Ga2Hf6Y4N5(2 0 1) (space group C2/m) by DFT (PBEsol) => vacuum work function 3.6 eV
RuHg6Ag16NaSi8O32 (space group C2) by r²SCANh (remark: the magnetic order is undecided) => maximum local magnetic moment 1.77 μB, volume magnetization μ0M 0.04 T
Au2CuLa4As8 (space group P2), neutral missing La atom (v(La)), La-rich limit by r2SCAN meta-GGA => ΔEf 5.8 eV
PbCoWTa (space group I4/mmm) by r2SCAN meta-GGA => volume 19 A^3/atom
In2TlMo3Nb3B6 (space group Pmmn), spin polarization neglected by r²SCAN+rVV10 => E_f -0.5 eV/atom
Ta2Ti2Cu3CaO12 (space group Pn-3) by r2SCAN meta-GGA => shear modulus G 102 GPa, Young's modulus 265 GPa
MnKO2 (space group Cmcm) by r²SCAN+U => shear modulus G 20 GPa, Young's modulus 51 GPa
MoAlSb11As11Te36 (space group P1) by r²SCAN+rVV10 => E_f -0.1 eV/atom